DFT results

cubic BaTiO3 by vdW-DF-cx => calculated least direct gap 1.91 eV [measured: band gap = 3.41 eV (thermal gap from high-temperature equilibrium conductivity (above 600 C), conductivity minimum vs PO2)]